Computed values

| Compound | Space group | System | Functional | Remark | Result |
|---|---|---|---|---|---|
| MgZrN2 | I41/amd | Mg on Zr's site | hybrid DFT (HSE06) | further charges may be stable | transition level above valence band (0/-1) 0.00 eV; transition level below conduction band (0/-1) 1.60 eV; transition level above valence band (-1/-2) 0.01 eV; transition level below conduction band (-1/-2) 1.58 eV |
| SnZnCuAgTe4 | I-4, #82 | H(i) defect | r²SCAN+rVV10 with HSE06 band edges | - | transition level above valence band (+1/0) 0.43 eV; transition level below conduction band (+1/0) 0.01 eV |
| ordered Sc0.25Al0.75N | Cm, #8 | v(Al) defect, Wyckoff site 2a, x = 0.24, y = 0, z = 0.9 | r²SCAN with HSE06 band edges | - | transition level above valence band (-2/-3) 2.79 eV; transition level below conduction band (-2/-3) 2.24 eV |
| Li3NbO4 (trilithium niobate) | I-43m, #217 | Er(Li) defect | r²SCAN with HSE06 band edges | further charges may be stable; 4f levels left out | transition level above valence band (+2/+1) 4.26 eV; transition level below conduction band (+2/+1) 1.26 eV; transition level above valence band (+1/0) 4.56 eV; transition level below conduction band (+1/0) 0.95 eV |